Computed values

| formula | case | method | remark | result |
|---|---|---|---|---|
| gaseous SnMe3(dmae)⁻ | doublet, anion of: (2-dimethylaminoethoxo)trimethyltin | ωB97X-D3(BJ) | the ion is at best metastable | charge on the Sn atom from Hirshfeld population analysis (HPA) 0.29 e; lowest net Hirshfeld charge of an individual CH₃ ligand -0.30 e; most positive methyl ligand charge (Hirshfeld) -0.25 e; Hirshfeld charge on the 2-dimethylaminoethoxo ligand -0.50 e; Hirshfeld spin density on Sn 0.55; minimum stockholder (Hirshfeld) spin population summed over the atoms of one methyl ligand 0.02 |
| gaseous SnH2(NCMe)⁻ | doublet, in loosely held pieces, anion of: (acetonitrile)dihydridotin | ωB97X-D3(BJ) | - | charge on the Sn atom from Hirshfeld population analysis (HPA) -0.50 e; Hirshfeld spin density on Sn 0.93 |
| gaseous SnOF2⁺ | doublet, cation of: difluorooxotin | ωB97X-D3(BJ) | - | charge on the Sn atom from Hirshfeld population analysis (HPA) 1.32 e; charge on the O atom from Hirshfeld population analysis (HPA) -0.03 e; Hirshfeld charge per F atom -0.15 e; Hirshfeld spin density on Sn 0.03; Hirshfeld spin density on O 0.98; Hirshfeld spin population ρ<sub>spin</sub> of each F 0.00 |
| gaseous SnMe2(OH)2⁺ | doublet, cation of: dihydroxodimethyltin | ωB97X-D3(BJ) | - | charge on the Sn atom from Hirshfeld population analysis (HPA) 0.81 e; Hirshfeld charge per methyl ligand 0.07 e; charge on each hydroxyl ligand (Hirshfeld) 0.02 e; Hirshfeld spin density on Sn 0.00; Hirshfeld spin density on each methyl ligand 0; Hirshfeld spin population per hydroxo ligand 0.50 |
| gaseous Sn(O)H⁺ | singlet, rearranged, cation of: hydridooxotin | ωB97X-D3(BJ) | - | charge on the Sn atom from Hirshfeld population analysis (HPA) 1.09 e; charge on the O atom from Hirshfeld population analysis (HPA) -0.33 e; charge on the H atom from Hirshfeld population analysis (HPA) 0.24 e |
| gaseous SnEt2Cl2 | name: dichlorodiethyltin | ωB97X-D3(BJ) | - | charge on the Sn atom from Hirshfeld population analysis (HPA) 0.53 e; net Hirshfeld charge on each C2H5 ligand -0.04 e; Hirshfeld charge per Cl atom -0.23 e |
| gaseous Sn(SiMe3)Cl3⁻ | doublet, anion of: trichloro(trimethylsilyl)tin | ωB97X-D3(BJ) | - | charge on the Sn atom from Hirshfeld population analysis (HPA) 0.25 e; Hirshfeld charge on the trimethylsilyl ligand -0.12 e; Hirshfeld charge per Cl atom -0.38 e; Hirshfeld spin density on Sn 0.50; Hirshfeld spin population on the trimethylsilyl ligand 0.10; Hirshfeld spin population ρ<sub>spin</sub> of each Cl 0.13 |
| gaseous SnH2(NMe3) | name: dihydrido(trimethylamine)tin | ωB97X-D3(BJ) | - | charge on the Sn atom from Hirshfeld population analysis (HPA) 0.03 e; Hirshfeld charge per terminal H on the central Sn atom -0.16 e; Hirshfeld charge on the trimethylamine ligand 0.28 e |
| gaseous SnCl3(NH2) | name: amidotrichlorotin | ωB97X-D3(BJ) | - | charge on the Sn atom from Hirshfeld population analysis (HPA) 0.60 e; lowest Hirshfeld (stockholder) charge at any one chlorine centre -0.18 e; highest Hirshfeld charge on any Cl atom -0.16 e; net Hirshfeld charge on the amido (NH2) group -0.09 e |
| gaseous Sn(allyl) | name: (allyl)tin | ωB97X-D3(BJ) | - | charge on the Sn atom from Hirshfeld population analysis (HPA) 0.12 e; allyl ligand charge (Hirshfeld) -0.12 e; Hirshfeld spin density on Sn 0.84; Hirshfeld spin population on the allyl ligand 0.16 |
| gaseous SnH3(SiH3) | name: trihydrido(silyl)tin | ωB97X-D3(BJ) | - | charge on the Sn atom from Hirshfeld population analysis (HPA) 0.27 e; Hirshfeld charge per terminal H on the central Sn atom -0.09 e; net charge on the silyl ligand from Hirshfeld analysis -0.02 e |
| gaseous Sn(CH2tBu)Cl3⁺ | doublet, cation of: trichloro(neopentyl)tin | ωB97X-D3(BJ) | the ion is at best metastable | charge on the Sn atom from Hirshfeld population analysis (HPA) 0.63 e; Hirshfeld charge on the neopentyl ligand 0.52 e; Hirshfeld charge per Cl atom -0.06 e; Hirshfeld spin density on Sn 0.15; Hirshfeld spin population on the neopentyl ligand 0.64; Hirshfeld spin population ρ<sub>spin</sub> of each Cl 0.06 |
| gaseous SnH(SiH3)⁺ | doublet, rearranged, cation of: hydrido(silyl)tin | ωB97X-D3(BJ) | - | charge on the Sn atom from Hirshfeld population analysis (HPA) 0.65 e; Hirshfeld spin density on Sn 0.91 |
| gaseous SnMe2 | name: dimethyltin | ωB97X-D3(BJ) | - | charge on the Sn atom from Hirshfeld population analysis (HPA) 0.35 e; Hirshfeld charge per methyl ligand -0.18 e |
| gaseous SnMe3(OH) | name: hydroxotrimethyltin | ωB97X-D3(BJ) | - | charge on the Sn atom from Hirshfeld population analysis (HPA) 0.59 e; lowest net Hirshfeld charge of an individual CH₃ ligand -0.11 e; most positive methyl ligand charge (Hirshfeld) -0.10 e; Hirshfeld partial charge of the OH fragment -0.27 e |
| gaseous SnH(NMe2)2 | name: bis(dimethylamido)hydridotin | ωB97X-D3(BJ) | - | charge on the Sn atom from Hirshfeld population analysis (HPA) 0.36 e; partial charge (Hirshfeld) of the lone H on central Sn -0.10 e; lowest charge on any dimethylamino ligand from Hirshfeld population analysis -0.15 e; highest sum of Hirshfeld atomic charges within one dimethylamido ligand -0.12 e; Hirshfeld spin density on Sn 0.52; Hirshfeld atomic spin population of the lone hydrogen atom on the central tin 0.10 |
| gaseous SnBrI3⁺ | doublet, cation of: bromotriiodotin | ωB97X-D3(BJ) | - | charge on the Sn atom from Hirshfeld population analysis (HPA) 0.41 e; charge on the Br atom from Hirshfeld population analysis (HPA) 0.00 e; lowest Hirshfeld (stockholder) charge at any one iodine centre 0.12 e; highest Hirshfeld charge on any I atom 0.23 e; Hirshfeld spin density on Sn 0.01; Hirshfeld spin density on Br 0.00 |
| gaseous SnMe2(CF3) | name: dimethyl(trifluoromethyl)tin | ωB97X-D3(BJ) | - | charge on the Sn atom from Hirshfeld population analysis (HPA) 0.39 e; Hirshfeld charge per methyl ligand -0.08 e; Hirshfeld charge q(CF₃) -0.22 e; Hirshfeld spin density on Sn 0.72; Hirshfeld spin density on each methyl ligand 0.1; Hirshfeld spin on the CF3 fragment 0.07 |
| gaseous Sn(NHMe)(NEtMe)⁺ | doublet, cation of: (ethylmethylamido)(methylamido)tin | ωB97X-D3(BJ) | - | charge on the Sn atom from Hirshfeld population analysis (HPA) 0.57 e; Hirshfeld charge on the methylamido ligand -0.03 e; net Hirshfeld charge on the ethylmethylamide ligand 0.46 e; Hirshfeld spin density on Sn 0.02; Hirshfeld spin population on the methylamido ligand 0.03; sum of Hirshfeld atomic spin populations over the ethylmethylamido ligand 0.95 |
| gaseous SnMe3(O2CH)⁺ | doublet, cation of: (formato)trimethyltin | ωB97X-D3(BJ) | - | charge on the Sn atom from Hirshfeld population analysis (HPA) 0.72 e; lowest net Hirshfeld charge of an individual CH₃ ligand 0.06 e; most positive methyl ligand charge (Hirshfeld) 0.24 e; Hirshfeld charge on the formato ligand -0.08 e; Hirshfeld spin density on Sn 0.12; minimum stockholder (Hirshfeld) spin population summed over the atoms of one methyl ligand 0.04 |
| gaseous SnEtCl3⁻ | doublet, anion of: trichloro(ethyl)tin | ωB97X-D3(BJ) | - | charge on the Sn atom from Hirshfeld population analysis (HPA) 0.34 e; Hirshfeld charge on the ethyl group -0.22 e; Hirshfeld charge per Cl atom -0.37 e; Hirshfeld spin density on Sn 0.47; Hirshfeld spin population summed over the atoms of the ethyl ligand 0.08; Hirshfeld spin population ρ<sub>spin</sub> of each Cl 0.15 |
| gaseous SnCp2⁻ | doublet, rearranged, anion of: bis(cyclopentadienyl)tin | ωB97X-D3(BJ) | - | charge on the Sn atom from Hirshfeld population analysis (HPA) 0.12 e; Hirshfeld spin density on Sn 0.79 |
| gaseous SnCl2(OMe)⁺ | singlet, cation of: dichloro(methoxo)tin | ωB97X-D3(BJ) | - | charge on the Sn atom from Hirshfeld population analysis (HPA) 0.94 e; lowest Hirshfeld (stockholder) charge at any one chlorine centre 0.02 e; highest Hirshfeld charge on any Cl atom 0.04 e; Hirshfeld charge of the OMe group 0.00 e |
| gaseous SnEt3Cl⁺ | doublet, cation of: chlorotriethyltin | ωB97X-D3(BJ) | - | charge on the Sn atom from Hirshfeld population analysis (HPA) 0.64 e; least positive Hirshfeld charge on one ethyl ligand 0.08 e; most positive Hirshfeld charge on one ethyl ligand 0.33 e; charge on the Cl atom from Hirshfeld population analysis (HPA) -0.13 e; Hirshfeld spin density on Sn 0.16; lowest Hirshfeld spin population on one ethyl ligand 0.05 |